Calculated properties

At the DD-RSH-CAM level, LaAlF6 (Fm-3m) shows a calculated smallest direct gap of 14.07 eV.